Relaxed structures from a DFT study of P on Se's site beside P on Se's site in the same plane in free-standing monolayer 2H-WSe2

They can include metastable forms and reference structures, such as a clean host or a free molecule. Learned potentials proposed many of the starting structures, and made any amorphous part.

A slab (P2Se70W36), relaxed in HSE06:
108
Lattice="19.7233 0 0 -9.8616 17.0809 0 0 0 19" pbc="T T F"
Se 0.006 1.896 7.813
Se 3.312 1.884 7.833
Se 1.644 4.745 7.85
Se -1.642 4.751 7.812
Se -3.285 7.615 7.84
Se 0.001 7.619 7.832
Se -4.932 10.446 7.847
Se -1.641 10.454 7.844
Se -6.568 13.281 7.848
Se -3.282 13.288 7.848
Se -8.197 16.122 7.841
Se -4.916 16.125 7.844
Se 6.584 1.897 7.852
Se 9.859 1.898 7.856
Se 13.134 1.889 7.858
Se 16.416 1.886 7.867
Se 4.933 4.746 7.857
Se 8.218 4.747 7.86
Se 11.502 4.744 7.861
Se 14.782 4.729 7.851
Se 3.289 7.592 7.857
Se 6.574 7.591 7.862
Se 9.86 7.591 7.86
Se 13.149 7.589 7.855
Se 1.648 10.447 7.852
Se 4.933 10.437 7.861
Se 8.217 10.437 7.861
Se 11.503 10.437 7.858
Se 0.003 13.289 7.852
Se 3.287 13.282 7.858
Se 6.573 13.282 7.863
Se 9.859 13.286 7.856
Se -1.638 16.132 7.851
Se 1.64 16.129 7.858
Se 4.916 16.122 7.859
Se 8.199 16.13 7.853
W 0.014 0.007 9.494
W 9.86 0 9.518
W -1.643 2.848 9.541
W 1.664 2.821 9.497
W 4.938 2.843 9.509
W 8.219 2.847 9.519
W 11.498 2.844 9.521
W 14.766 2.842 9.521
W -3.274 5.702 9.492
W -0.012 5.723 9.496
W 3.277 5.688 9.511
W 6.573 5.693 9.521
W 9.86 5.694 9.523
W 13.154 5.689 9.517
W 1.644 8.548 9.509
W 4.929 8.539 9.522
W 8.218 8.54 9.523
W 11.507 8.538 9.518
W -4.933 8.552 9.507
W -1.64 8.559 9.501
W -6.571 11.389 9.514
W -3.287 11.392 9.51
W 0.001 11.394 9.512
W 3.288 11.387 9.52
W 6.574 11.386 9.524
W 9.861 11.39 9.519
W -8.209 14.226 9.509
W -4.926 14.232 9.51
W -1.641 14.235 9.514
W 1.643 14.232 9.519
W 4.925 14.229 9.523
W 8.217 14.24 9.519
W -6.556 17.075 9.502
W -3.281 17.078 9.512
W 3.278 17.076 9.523
W 6.556 17.06 9.522
P 0.018 1.885 10.935
P -1.646 4.767 10.935
Se 3.3 1.884 11.171
Se 6.575 1.894 11.177
Se 9.856 1.896 11.183
Se 13.13 1.89 11.187
Se 16.407 1.881 11.166
Se 1.613 4.728 11.162
Se 4.922 4.737 11.175
Se 8.216 4.744 11.183
Se 11.508 4.745 11.181
Se 14.808 4.74 11.174
Se -3.279 7.604 11.159
Se -0.006 7.609 11.17
Se 3.277 7.587 11.175
Se 6.572 7.59 11.184
Se 9.864 7.592 11.183
Se 13.158 7.593 11.175
Se -4.927 10.443 11.175
Se -1.643 10.447 11.172
Se 1.64 10.44 11.177
Se 4.929 10.436 11.184
Se 8.22 10.439 11.184
Se 11.509 10.44 11.177
Se -6.568 13.285 11.176
Se -3.285 13.286 11.174
Se -0.002 13.285 11.178
Se 3.283 13.281 11.184
Se 6.576 13.286 11.183
Se 9.868 13.291 11.177
Se -8.203 16.132 11.16
Se -4.923 16.128 11.172
Se -1.644 16.13 11.178
Se 1.635 16.127 11.183
Se 4.914 16.12 11.188
Se 8.221 16.148 11.176

A slab (P2Se70W36, charge +2), relaxed in HSE06:
108
Lattice="19.7233 0 0 -9.8616 17.0809 0 0 0 19" pbc="T T F"
Se 0.007 1.887 7.798
Se 3.304 1.889 7.834
Se 6.589 1.899 7.847
Se -1.649 4.754 7.798
Se 1.658 4.752 7.821
Se -3.283 7.623 7.831
Se 0.002 7.609 7.834
Se 13.141 7.589 7.848
Se -4.931 10.442 7.842
Se 1.652 10.449 7.847
Se 11.505 10.438 7.849
Se -1.641 10.458 7.838
Se -6.57 13.281 7.842
Se -3.276 13.291 7.842
Se 9.857 13.278 7.848
Se -8.188 16.119 7.831
Se -4.911 16.123 7.838
Se 9.861 1.895 7.859
Se 13.131 1.889 7.859
Se 16.428 1.892 7.892
Se 4.939 4.741 7.853
Se 8.216 4.747 7.859
Se 11.505 4.744 7.863
Se 14.783 4.722 7.853
Se 3.289 7.599 7.854
Se 6.579 7.594 7.856
Se 9.859 7.585 7.857
Se 4.932 10.434 7.858
Se 8.212 10.437 7.857
Se 0.006 13.286 7.852
Se 3.285 13.285 7.859
Se 6.574 13.284 7.863
Se -1.639 16.135 7.852
Se 1.645 16.132 7.861
Se 4.915 16.12 7.86
Se 8.194 16.133 7.853
W 6.576 0.003 9.512
W 13.148 -0.001 9.53
W 1.637 2.844 9.479
W 4.94 2.835 9.508
W 8.221 2.847 9.522
W 11.497 2.846 9.527
W 14.756 2.833 9.532
W -1.593 2.876 9.548
W -3.284 5.718 9.49
W -0.006 5.687 9.479
W 3.281 5.689 9.503
W 6.571 5.698 9.521
W 9.859 5.689 9.524
W 13.161 5.695 9.517
W 4.933 8.534 9.521
W 8.221 8.541 9.523
W 11.502 8.542 9.516
W 14.787 8.542 9.502
W -1.639 8.564 9.5
W 1.638 8.553 9.508
W -6.569 11.39 9.509
W -3.288 11.396 9.507
W 0.004 11.385 9.513
W 3.29 11.388 9.522
W 6.57 11.387 9.524
W 9.862 11.382 9.515
W -4.923 14.228 9.506
W -1.637 14.236 9.514
W 1.64 14.234 9.523
W 4.926 14.226 9.527
W 8.226 14.243 9.517
W 11.505 14.227 9.502
W -9.838 17.07 9.489
W -6.55 17.072 9.5
W -0.001 17.077 9.523
W 6.546 17.056 9.532
P 0.022 1.862 10.941
P -1.663 4.781 10.943
Se 3.279 1.891 11.159
Se 6.576 1.895 11.183
Se 9.855 1.893 11.19
Se 13.123 1.891 11.202
Se 16.424 1.891 11.163
Se 1.622 4.731 11.163
Se 4.922 4.734 11.173
Se 8.212 4.746 11.187
Se 11.511 4.75 11.185
Se 14.809 4.742 11.178
Se -3.279 7.614 11.16
Se -0.009 7.586 11.159
Se 3.274 7.587 11.173
Se 6.576 7.592 11.188
Se 9.864 7.59 11.185
Se 13.152 7.598 11.177
Se -4.928 10.439 11.171
Se -1.646 10.449 11.174
Se 1.643 10.44 11.183
Se 4.929 10.431 11.187
Se 8.218 10.44 11.185
Se 11.512 10.442 11.177
Se -6.572 13.286 11.171
Se -3.283 13.287 11.176
Se -0.002 13.28 11.182
Se 3.281 13.28 11.19
Se 6.582 13.287 11.185
Se 9.87 13.284 11.176
Se -8.193 16.127 11.16
Se -4.921 16.123 11.174
Se -1.649 16.131 11.182
Se 1.638 16.128 11.19
Se 4.913 16.112 11.202
Se 8.224 16.146 11.178

A slab (P2Se70W36, charge -1, net moment 1 μB), relaxed in r2SCAN+rVV10:
108
Lattice="19.7951 0 0 -9.8975 17.143 0 0 0 19" pbc="T T F"
Se 0.009 1.902 7.79
Se 3.318 1.891 7.843
Se -1.647 4.772 7.791
Se 1.649 4.762 7.848
Se -3.295 7.636 7.85
Se 0 7.643 7.842
Se -8.231 16.184 7.849
Se 6.606 1.901 7.872
Se 9.895 1.902 7.88
Se 13.184 1.896 7.871
Se 16.478 1.895 7.856
Se 14.837 4.75 7.855
Se 4.95 4.76 7.868
Se 8.247 4.76 7.881
Se 11.542 4.758 7.878
Se 3.3 7.621 7.868
Se 6.597 7.618 7.881
Se 9.895 7.617 7.88
Se 13.196 7.617 7.869
Se -4.948 10.481 7.866
Se -1.647 10.492 7.863
Se 1.652 10.485 7.872
Se 4.949 10.477 7.88
Se 8.246 10.475 7.881
Se 11.547 10.475 7.876
Se -6.592 13.33 7.867
Se -3.294 13.336 7.872
Se 0.003 13.338 7.877
Se 3.297 13.332 7.881
Se 6.594 13.332 7.878
Se 9.896 13.334 7.869
Se -4.934 16.183 7.861
Se -1.644 16.189 7.877
Se 1.645 16.188 7.881
Se 4.935 16.183 7.87
Se 8.233 16.19 7.855
W 0.007 0.029 9.494
W 9.897 -0.001 9.546
W 1.64 2.828 9.494
W -1.628 2.87 9.504
W 4.948 2.852 9.525
W 8.247 2.854 9.544
W 11.545 2.853 9.543
W 14.835 2.854 9.524
W -3.273 5.704 9.495
W -0.029 5.723 9.495
W 3.29 5.708 9.519
W 6.593 5.71 9.541
W 9.896 5.712 9.545
W 13.203 5.709 9.53
W -4.947 8.574 9.524
W -1.644 8.583 9.516
W 1.647 8.573 9.525
W 4.944 8.57 9.541
W 8.247 8.57 9.546
W 11.549 8.569 9.539
W -6.594 11.429 9.535
W -3.298 11.43 9.533
W 0 11.432 9.537
W 3.299 11.428 9.544
W 6.597 11.43 9.545
W 9.898 11.433 9.539
W -8.243 14.286 9.524
W -4.945 14.286 9.533
W -1.647 14.286 9.542
W 1.649 14.285 9.546
W 4.946 14.286 9.543
W 8.249 14.294 9.53
W -6.585 17.139 9.515
W -3.297 17.139 9.537
W 3.296 17.139 9.542
W 6.587 17.136 9.524
P 0 1.91 10.999
P -1.647 4.761 10.999
Se 3.281 1.899 11.179
Se 6.589 1.902 11.201
Se 9.896 1.905 11.21
Se 13.2 1.904 11.204
Se 16.512 1.916 11.17
Se 1.606 4.737 11.162
Se 4.929 4.753 11.193
Se 8.243 4.76 11.207
Se 11.557 4.761 11.203
Se 14.879 4.758 11.181
Se -3.284 7.603 11.173
Se -0.01 7.606 11.18
Se 3.284 7.606 11.193
Se 6.592 7.615 11.207
Se 9.9 7.618 11.208
Se 13.209 7.614 11.194
Se -4.944 10.471 11.198
Se -1.65 10.473 11.195
Se 1.645 10.469 11.201
Se 4.947 10.473 11.209
Se 8.25 10.479 11.207
Se 11.551 10.478 11.201
Se -6.599 13.338 11.197
Se -3.301 13.332 11.201
Se -0.001 13.331 11.208
Se 3.3 13.332 11.21
Se 6.605 13.343 11.203
Se 9.902 13.347 11.195
Se -8.253 16.212 11.172
Se -4.952 16.191 11.196
Se -1.652 16.189 11.207
Se 1.649 16.19 11.21
Se 4.951 16.193 11.204
Se 8.261 16.222 11.179

A slab (P2Se70W36, charge -1, net moment 1 μB), relaxed in HSE06:
108
Lattice="19.7233 0 0 -9.8616 17.0809 0 0 0 19" pbc="T T F"
Se 0.009 1.896 7.798
Se 3.307 1.885 7.845
Se -1.641 4.755 7.799
Se 0 7.615 7.846
Se 6.581 1.895 7.873
Se 9.86 1.897 7.88
Se 13.137 1.891 7.871
Se 16.418 1.889 7.858
Se 1.643 4.745 7.851
Se 4.931 4.744 7.871
Se 8.217 4.744 7.882
Se 11.502 4.742 7.88
Se 14.784 4.733 7.857
Se -3.283 7.609 7.853
Se 3.288 7.593 7.871
Se 6.574 7.591 7.883
Se 9.86 7.59 7.883
Se 13.148 7.59 7.873
Se -4.93 10.443 7.869
Se 1.646 10.446 7.873
Se 4.932 10.438 7.882
Se 8.217 10.438 7.883
Se 11.505 10.438 7.879
Se -1.642 10.453 7.864
Se -6.569 13.282 7.869
Se -3.283 13.287 7.872
Se 0.003 13.289 7.876
Se 3.286 13.284 7.88
Se 6.572 13.284 7.879
Se 9.861 13.286 7.872
Se -8.201 16.126 7.851
Se -4.918 16.126 7.864
Se -1.639 16.132 7.876
Se 1.64 16.13 7.88
Se 4.919 16.125 7.871
Se 8.203 16.132 7.857
W 0.006 0.026 9.493
W 9.861 0 9.541
W 1.639 2.82 9.494
W 4.93 2.842 9.525
W 8.217 2.845 9.54
W 11.503 2.843 9.539
W 14.782 2.844 9.523
W -1.627 2.859 9.505
W -3.262 5.686 9.495
W -0.026 5.703 9.495
W 3.276 5.687 9.521
W 6.57 5.69 9.54
W 9.861 5.692 9.543
W 13.156 5.69 9.53
W -4.928 8.543 9.525
W 1.641 8.543 9.525
W 4.927 8.539 9.54
W 8.217 8.54 9.544
W 11.508 8.539 9.538
W -1.639 8.552 9.515
W -6.57 11.389 9.535
W -3.285 11.39 9.531
W 0 11.391 9.534
W 3.286 11.388 9.54
W 6.574 11.389 9.543
W 9.862 11.391 9.538
W -8.213 14.235 9.524
W -4.927 14.234 9.531
W -1.641 14.235 9.537
W 1.643 14.233 9.541
W 4.928 14.235 9.539
W 8.219 14.244 9.529
W -6.563 17.078 9.514
W -3.284 17.078 9.534
W 3.284 17.079 9.538
W 6.565 17.074 9.522
P 0.002 1.903 10.997
P -1.639 4.746 11.002
Se 3.27 1.893 11.176
Se 6.566 1.895 11.195
Se 9.86 1.898 11.202
Se 13.152 1.898 11.197
Se 16.45 1.907 11.165
Se 1.598 4.719 11.161
Se 4.912 4.736 11.189
Se 8.214 4.743 11.202
Se 11.516 4.744 11.198
Se 14.827 4.741 11.178
Se -3.271 7.575 11.17
Se -0.01 7.58 11.177
Se 3.272 7.579 11.189
Se 6.569 7.588 11.202
Se 9.865 7.591 11.202
Se 13.161 7.588 11.191
Se -4.926 10.434 11.193
Se -1.643 10.435 11.19
Se 1.639 10.432 11.195
Se 4.929 10.436 11.202
Se 8.22 10.442 11.202
Se 11.509 10.44 11.196
Se -6.575 13.291 11.192
Se -3.288 13.285 11.195
Se -0.001 13.284 11.2
Se 3.288 13.284 11.202
Se 6.581 13.295 11.197
Se 9.865 13.299 11.19
Se -4.934 16.133 11.189
Se -1.646 16.131 11.2
Se 1.643 16.132 11.202
Se 4.933 16.135 11.197
Se -8.224 16.154 11.169
Se 8.232 16.165 11.176

A slab (P2Se70W36, charge -2), relaxed in r2SCAN+rVV10:
108
Lattice="19.7951 0 0 -9.8975 17.143 0 0 0 19" pbc="T T F"
Se 0.012 1.902 7.774
Se 16.483 1.898 7.842
Se -1.646 4.773 7.775
Se 1.649 4.762 7.845
Se 3.312 1.893 7.856
Se 6.604 1.898 7.889
Se 9.896 1.9 7.896
Se 13.188 1.897 7.877
Se 4.951 4.758 7.878
Se 8.248 4.758 7.897
Se 11.543 4.756 7.889
Se 14.84 4.755 7.856
Se -3.293 7.629 7.863
Se -0.001 7.636 7.856
Se 3.298 7.622 7.879
Se 6.597 7.618 7.897
Se 9.897 7.617 7.898
Se 13.197 7.619 7.884
Se -4.945 10.479 7.887
Se -1.648 10.488 7.882
Se 1.648 10.483 7.889
Se 4.947 10.478 7.897
Se 8.247 10.477 7.899
Se 11.55 10.477 7.895
Se -6.593 13.333 7.888
Se -3.295 13.335 7.894
Se 0 13.337 7.897
Se 3.296 13.333 7.897
Se 6.593 13.334 7.89
Se 9.899 13.334 7.884
Se -8.236 16.189 7.863
Se -4.938 16.184 7.881
Se -1.646 16.188 7.898
Se 1.645 16.187 7.896
Se 4.938 16.186 7.877
Se 8.24 16.19 7.859
W 3.306 0 9.529
W 13.197 -0.001 9.55
W 16.493 0.007 9.52
W -0.002 0.051 9.499
W 1.614 2.828 9.493
W -1.611 2.878 9.465
W 4.943 2.853 9.538
W 14.851 2.854 9.519
W -3.259 5.686 9.498
W -0.042 5.698 9.494
W 3.29 5.708 9.526
W 13.205 5.709 9.538
W -4.941 8.567 9.54
W -1.644 8.575 9.529
W 1.644 8.568 9.538
W -8.248 14.293 9.54
W 8.249 14.295 9.539
W 9.898 -0.002 9.563
W 8.247 2.852 9.559
W 11.55 2.852 9.553
W 6.592 5.708 9.554
W 9.899 5.71 9.559
W 4.942 8.569 9.555
W 8.247 8.571 9.561
W 11.551 8.569 9.556
W -6.592 11.43 9.555
W -3.296 11.428 9.554
W -0.002 11.43 9.556
W 3.296 11.428 9.56
W 6.596 11.433 9.56
W 9.899 11.434 9.556
W -4.946 14.288 9.554
W -1.648 14.285 9.563
W 1.648 14.286 9.563
W 4.947 14.292 9.554
W -3.3 17.138 9.555
P -0.021 1.935 11.063
P -1.635 4.728 11.061
Se 3.255 1.912 11.183
Se 6.582 1.905 11.215
Se 9.901 1.906 11.223
Se 13.221 1.91 11.206
Se 16.557 1.942 11.163
Se 1.596 4.73 11.16
Se 4.923 4.753 11.204
Se 8.243 4.759 11.221
Se 11.564 4.759 11.214
Se 14.895 4.758 11.18
Se -3.277 7.575 11.183
Se -0.014 7.577 11.185
Se 3.28 7.6 11.203
Se 6.59 7.614 11.22
Se 9.902 7.617 11.222
Se 13.213 7.608 11.207
Se -4.942 10.464 11.215
Se -1.649 10.461 11.212
Se 1.643 10.462 11.216
Se 4.946 10.473 11.222
Se 8.249 10.481 11.222
Se 11.551 10.478 11.218
Se -6.604 13.344 11.214
Se -3.302 13.331 11.222
Se 0 13.33 11.226
Se 3.303 13.335 11.223
Se 6.606 13.35 11.215
Se 9.898 13.353 11.208
Se -8.274 16.231 11.183
Se -4.961 16.197 11.213
Se -1.653 16.191 11.226
Se 1.656 16.194 11.223
Se 4.966 16.209 11.208
Se 8.269 16.236 11.179

A slab (P2Se70W36, charge -2), relaxed in HSE06:
108
Lattice="19.7233 0 0 -9.8616 17.0809 0 0 0 19" pbc="T T F"
Se 0.013 1.895 7.779
Se 16.423 1.891 7.842
Se 1.645 4.746 7.848
Se -1.64 4.758 7.78
Se 3.302 1.887 7.86
Se 6.579 1.893 7.894
Se 9.86 1.895 7.9
Se 13.14 1.892 7.88
Se 4.933 4.742 7.885
Se 8.217 4.742 7.903
Se 11.502 4.741 7.894
Se 14.786 4.739 7.86
Se -3.282 7.603 7.866
Se -0.001 7.609 7.86
Se 3.287 7.594 7.885
Se 6.573 7.591 7.903
Se 9.861 7.59 7.904
Se 13.149 7.592 7.889
Se -4.928 10.441 7.892
Se -1.642 10.45 7.886
Se 1.643 10.444 7.893
Se 4.929 10.439 7.901
Se 8.217 10.438 7.903
Se 11.508 10.439 7.9
Se -6.569 13.284 7.892
Se -3.283 13.287 7.897
Se 0 13.288 7.899
Se 3.284 13.285 7.899
Se 6.57 13.285 7.893
Se 9.863 13.285 7.888
Se -8.205 16.13 7.865
Se -4.92 16.126 7.885
Se -1.641 16.13 7.9
Se 1.639 16.129 7.898
Se 4.921 16.128 7.879
Se 8.209 16.13 7.859
W -0.003 0.046 9.495
W 3.293 0.001 9.529
W 13.15 0 9.548
W 16.435 0.008 9.518
W 1.612 2.82 9.491
W 4.925 2.843 9.54
W 14.798 2.844 9.518
W -1.609 2.867 9.462
W -3.249 5.668 9.496
W -0.038 5.68 9.492
W 3.278 5.688 9.53
W 13.157 5.689 9.54
W -4.924 8.536 9.542
W -1.639 8.544 9.53
W 1.638 8.537 9.54
W -8.218 14.242 9.541
W 8.22 14.244 9.538
W 9.862 -0.001 9.561
W 8.216 2.843 9.56
W 11.509 2.842 9.553
W 6.568 5.689 9.557
W 9.863 5.69 9.561
W 4.924 8.538 9.557
W 8.217 8.54 9.564
W 11.509 8.539 9.558
W -6.569 11.389 9.556
W -3.284 11.387 9.554
W -0.002 11.389 9.555
W 3.284 11.388 9.56
W 6.573 11.391 9.56
W 9.863 11.392 9.557
W -4.928 14.236 9.554
W -1.642 14.234 9.561
W 1.643 14.234 9.561
W 4.929 14.24 9.552
W -3.287 17.077 9.555
P -0.022 1.928 11.061
P -1.628 4.71 11.062
Se 3.241 1.905 11.181
Se 6.558 1.898 11.213
Se 9.866 1.899 11.219
Se 13.175 1.904 11.202
Se 16.5 1.936 11.158
Se 1.587 4.711 11.158
Se 4.904 4.736 11.203
Se 8.213 4.742 11.219
Se 11.523 4.742 11.212
Se 14.843 4.74 11.176
Se -3.264 7.546 11.18
Se -0.015 7.548 11.182
Se 3.268 7.572 11.203
Se 6.566 7.587 11.218
Se 9.866 7.59 11.22
Se 13.166 7.581 11.205
Se -4.924 10.426 11.212
Se -1.643 10.424 11.209
Se 1.637 10.425 11.213
Se 4.928 10.437 11.219
Se 8.219 10.444 11.219
Se 11.509 10.441 11.216
Se -6.581 13.297 11.211
Se -3.289 13.283 11.217
Se 0 13.282 11.221
Se 3.291 13.288 11.218
Se 6.582 13.303 11.21
Se 9.861 13.306 11.204
Se -4.944 16.139 11.209
Se -1.646 16.133 11.221
Se 1.651 16.136 11.217
Se -8.247 16.174 11.179
Se 4.949 16.151 11.201
Se 8.239 16.179 11.175

A slab (P2Se70W36, charge +1, net moment 3 μB), relaxed in HSE06:
108
Lattice="19.7233 0 0 -9.8616 17.0809 0 0 0 19" pbc="T T F"
Se 0.008 1.891 7.811
Se -1.642 4.761 7.779
Se 1.65 4.757 7.845
Se 3.31 1.885 7.86
Se 6.584 1.895 7.884
Se 9.86 1.897 7.892
Se 13.135 1.89 7.881
Se 16.421 1.889 7.874
Se 4.939 4.745 7.881
Se 8.219 4.744 7.894
Se 11.499 4.742 7.888
Se 14.783 4.738 7.865
Se -3.29 7.608 7.862
Se 0.001 7.609 7.863
Se 3.294 7.597 7.882
Se 6.575 7.592 7.893
Se 9.859 7.592 7.894
Se 13.143 7.593 7.881
Se -4.931 10.445 7.883
Se 1.645 10.447 7.883
Se 4.932 10.44 7.893
Se 8.217 10.437 7.897
Se 11.503 10.438 7.89
Se -1.642 10.451 7.878
Se -6.569 13.279 7.888
Se -3.283 13.286 7.886
Se 0.002 13.289 7.89
Se 3.286 13.283 7.896
Se 6.57 13.281 7.893
Se 9.861 13.282 7.886
Se -8.196 16.117 7.86
Se -4.916 16.126 7.88
Se -1.639 16.13 7.892
Se 1.639 16.13 7.893
Se 4.915 16.123 7.878
Se 8.204 16.125 7.875
W 0.018 0.007 9.512
W 1.639 2.848 9.494
W 4.935 2.843 9.538
W 14.777 2.849 9.532
W -1.619 2.905 9.503
W -3.243 5.675 9.5
W -0.042 5.671 9.497
W 3.279 5.689 9.531
W 13.152 5.693 9.54
W -4.932 8.542 9.537
W -1.646 8.546 9.528
W 1.645 8.545 9.538
W -3.285 11.389 9.548
W 0.001 11.39 9.549
W -8.217 14.236 9.542
W -4.924 14.234 9.549
W 8.218 14.236 9.547
W -6.568 17.072 9.532
W 6.555 17.067 9.538
W 6.578 0.001 9.55
W 9.861 0.002 9.557
W 8.217 2.844 9.555
W 11.505 2.844 9.552
W 6.572 5.693 9.553
W 9.862 5.694 9.556
W 4.93 8.541 9.554
W 8.217 8.537 9.559
W 11.507 8.54 9.552
W -6.573 11.383 9.552
W 3.285 11.382 9.556
W 6.572 11.387 9.559
W 9.864 11.39 9.555
W -1.643 14.231 9.554
W 1.642 14.233 9.557
W 4.93 14.239 9.555
W 3.287 17.079 9.552
P -0.017 1.917 10.953
P -1.644 4.763 11.082
Se 3.265 1.899 11.183
Se 6.567 1.897 11.215
Se 9.862 1.9 11.219
Se 13.155 1.901 11.213
Se 16.458 1.917 11.168
Se 1.596 4.734 11.176
Se 4.915 4.739 11.204
Se 8.216 4.743 11.217
Se 11.515 4.745 11.213
Se 14.83 4.749 11.186
Se -3.275 7.565 11.182
Se -0.012 7.561 11.179
Se 3.275 7.581 11.203
Se 6.569 7.589 11.22
Se 9.865 7.591 11.219
Se 13.159 7.587 11.206
Se -4.925 10.432 11.21
Se -1.643 10.428 11.206
Se 1.637 10.43 11.214
Se 4.928 10.436 11.221
Se 8.22 10.439 11.219
Se 11.507 10.438 11.217
Se -6.573 13.287 11.209
Se -3.287 13.282 11.216
Se -0.001 13.282 11.219
Se 3.287 13.283 11.218
Se 6.577 13.291 11.217
Se 9.864 13.294 11.212
Se -8.216 16.145 11.197
Se -4.931 16.134 11.209
Se -1.644 16.131 11.217
Se 1.643 16.133 11.219
Se 4.928 16.135 11.22
Se 8.225 16.157 11.192

A slab (P2Se70W36, charge +1, net moment 1 μB), relaxed in rev-vdW-DF2:
108
Lattice="19.8263 0 0 -9.9132 17.1701 0 0 0 19" pbc="T T F"
Se 0.007 1.897 7.768
Se 3.311 1.902 7.844
Se 6.618 1.905 7.849
Se -1.658 4.781 7.767
Se 1.672 4.781 7.799
Se 14.859 4.757 7.844
Se -0.002 7.64 7.844
Se 13.21 7.633 7.848
Se -3.304 7.654 7.834
Se -1.651 10.509 7.844
Se 1.655 10.502 7.85
Se 9.911 13.347 7.849
Se -8.24 16.204 7.833
Se -4.942 16.209 7.845
Se 8.245 16.214 7.845
Se 9.912 1.905 7.861
Se 13.205 1.9 7.852
Se 16.521 1.907 7.869
Se 4.966 4.767 7.852
Se 8.26 4.769 7.861
Se 11.564 4.767 7.862
Se 3.307 7.641 7.851
Se 6.613 7.633 7.857
Se 9.911 7.628 7.86
Se -4.957 10.496 7.854
Se 4.956 10.492 7.861
Se 8.257 10.493 7.86
Se 11.567 10.494 7.856
Se -6.606 13.353 7.854
Se -3.298 13.358 7.854
Se 0.002 13.355 7.861
Se 3.301 13.356 7.862
Se 6.606 13.354 7.862
Se -1.65 16.218 7.861
Se 1.653 16.216 7.864
Se 4.943 16.209 7.852
W 0.013 0.02 9.502
W 6.605 0.004 9.538
W 9.912 -0.001 9.545
W 13.222 0.003 9.544
W -1.578 2.907 9.511
W 1.605 2.877 9.483
W 4.965 2.855 9.528
W 8.26 2.86 9.543
W 11.563 2.858 9.544
W 14.846 2.858 9.534
W -3.282 5.722 9.502
W -0.01 5.675 9.484
W 3.293 5.718 9.518
W 6.606 5.727 9.54
W 9.912 5.72 9.543
W 13.226 5.729 9.532
W -1.659 8.604 9.523
W 1.651 8.595 9.528
W 4.958 8.58 9.54
W 8.262 8.586 9.544
W 11.563 8.586 9.539
W 14.866 8.58 9.527
W -6.606 11.448 9.538
W 0.002 11.442 9.538
W 3.303 11.448 9.543
W 6.605 11.447 9.544
W 9.914 11.445 9.539
W -3.302 11.452 9.536
W -4.951 14.307 9.536
W -1.65 14.31 9.542
W 1.65 14.309 9.545
W 4.953 14.309 9.544
W 8.27 14.313 9.533
W 11.559 14.308 9.528
W -6.598 17.155 9.522
W 6.592 17.152 9.534
P 0.004 1.894 11.033
P -1.663 4.781 11.035
Se 3.266 1.915 11.18
Se 6.603 1.908 11.225
Se 9.911 1.907 11.229
Se 13.215 1.908 11.232
Se 16.553 1.926 11.179
Se 1.621 4.752 11.2
Se 4.942 4.763 11.209
Se 8.256 4.77 11.225
Se 11.575 4.772 11.22
Se 14.895 4.771 11.205
Se -3.294 7.623 11.2
Se -0.012 7.595 11.18
Se 3.292 7.623 11.21
Se 6.608 7.63 11.227
Se 9.915 7.629 11.225
Se 13.221 7.632 11.218
Se -4.953 10.487 11.215
Se -1.653 10.493 11.221
Se 1.649 10.488 11.225
Se 4.954 10.488 11.225
Se 8.26 10.495 11.225
Se 11.569 10.495 11.222
Se -0.001 13.349 11.225
Se -6.612 13.36 11.215
Se -3.303 13.355 11.224
Se 3.303 13.353 11.229
Se 6.616 13.362 11.221
Se 9.915 13.357 11.218
Se -8.262 16.229 11.201
Se -4.957 16.216 11.22
Se -1.658 16.218 11.225
Se 1.653 16.217 11.227
Se 4.955 16.214 11.233
Se 8.275 16.239 11.204
